- adsorbate-free Co (0001) facet, surface Co atom (bonded to H and 9 Co; level with the adsorbate-free surface's top heavy atom; one of 3 alike) beside the adsorbed product of the step SiHMe3 → SiMe3* + H*, surface concentration Γ = 1.19 nm⁻²: r2SCAN ΔSCF on r2SCAN+rVV10 geometries (remark: its lab check passed, but had no case like this; its calibration, in a metal, may not carry over; the product may have lower forms; about the mean of a spin-split line) Co 2p3/2 core-level binding energy (CLBE, Fermi-level reference, aligned to one measured peak) 778.33 eV